DFT results

DFT (PBEsol) run on TaOI2 [C2/m] (remark: doubtful: it includes the strain energy of another functional's geometry) finished: formation energy from the elements = -1.5 eV per atom